Calculated properties

DFT (PBEsol) predicts that Al2GaP3 (space group C222) has a V/N of 20 Å^3/atom.
PET-OMat-S (machine-learned potential) predicts that Fe3Cd (space group Cmmm) (remark: doubtful: the cells may differ in a second way, such as a distortion that only some of them made, so their differences needn't come from the stated change) has a V/N of 14 Å^3/atom.
HISS predicts that Ta4SiCN2 (space group Pmm2) has a V/N of 12 Å^3/atom.
SCAN+rVV10 gives AuIr2Mg6 (space group P-3m1) a V/N of 16 Å^3/atom.
DFT (PBEsol) gives Cr2Cu2SrBaAs4 (space group C222) a V/N of 20 Å^3/atom.
HSE06 hybrid DFT predicts that HgTl2SiSe4 (space group I-42m) has a V/N of 28 Å^3/atom.
PET-MAD-S 1.6+D3(BJ) (machine-learned potential) gives fluorine (space group R-3m) a V/N of 15 Å^3/atom.
vdW-DF-cx predicts that Pb3Sn2Si3 (space group Cmm2) (-1% biaxial strain in the (001) plane) has a V/N of 31 Å^3/atom.